Simulation summary

With PBEsol on HSE06 geometries, we obtain for a nitrogen-on-gallium antisite defect in wurtzite gallium mononitride (space group P6$_3$mc) (charge -2, spin 1, about C1 symmetry, nucleus: Ga with 4 N at 1.93 to 1.96 Å, 5.55 Å from the atom with the most spin) (remark: the state is in doubt; the ground state is unsure) an e²qQ/h for ⁶⁹Ga of -4.45 MHz and a Voronoi spin population of the atom of 0.004 electrons.